Formula  Space group  Method  Remark  Result
CLa4PtTe2(01-18) surface  No. 166  r2SCAN  -  specific surface energy 0.5 J/m²
BeTe2Zn  No. 115  r2SCAN  -  theoretical density 5.36 g/cm3; energy above the lowest-energy combination of other phases 20 meV/atom; cohesive energy (E_coh) 2.95 eV per atom
LiPdCrO4  Imma  r2SCAN+U  -  formation energy -1.5 eV per atom
As2Sb4Te3  No. 164  r2SCAN+D4  -  modulus of elasticity in shear 25 GPa; elastic modulus (E) 61 GPa
BH2NO  No. 14  r2SCAN  -  theoretical density 1.53 g/cm3; energy above the lowest-energy combination of other phases 19 meV/atom; cohesive energy (E_coh) 4.92 eV per atom
GeMoSi3Ti(102) surface  No. 99  r2SCAN  -  specific surface energy 1.8 J/m²
Cl3CsGe  No. 36  r2SCAN+rVV10  -  bulk elastic modulus 15 GPa
α-Bi2O3  P21/c  r2SCAN  -  ε∞ (r2SCAN) 6.10
Nb5C4N  P-6m2  isotropic Eliashberg theory in r2SCAN  -  superconducting transition temperature from isotropic Eliashberg theory 4.9 K
BaRbSb(110) surface  No. 62  r2SCAN  -  valence band maximum below the vacuum level 2.6 eV
AsIn4P3(10-10) surface  No. 186  r2SCAN+rVV10  -  specific surface energy 0.7 J/m²
LaNbVB6  Amm2  r2SCAN  the magnetic order is undecided  net spin moment 0.0 μB/atom
Cu2MgSi2(101) surface  No. 139  PBEsol  -  specific surface energy 1.1 J/m²
AsB3Se2  No. 186  r2SCAN+rVV10  -  formation energy -0.1 eV per atom
B4N2O3  No. 8  r2SCAN+rVV10  -  bulk elastic modulus 93 GPa
GeMg4S5  No. 166  HSE06  -  calculated bandgap 2.2 eV